[HISS] interstitial hydrogen in amorphous indium tin zinc oxide (In:Sn:Zn = 1:1:1), number of atoms: 150, sample index: 2 (remark: a learned potential made the glass; not checked against measurements): thermodynamic transition level (+1/-1) below EC (most favorable site per charge state, only hydride configurations at q = -1) = -0.98 eV, +1/-1 transition level depth below the conduction band edge, from the global-minimum site of each charge state = -0.56 eV
[DD-PBE0] F on O's site in amorphous InGaZnO4, at an O site originally bonded to Zn at 1.96 Å, In at 2.03 Å, In at 2.08 Å (remark: a learned potential made the glass; not checked against measurements; one site in one model; one of its charges may have a lower form; the ion has left its site, so it's more like an interstitial near a neutral vacancy; includes a lasting rearrangement of the glass): transition level ε(−/+) measured down from the CBM = 0.27 eV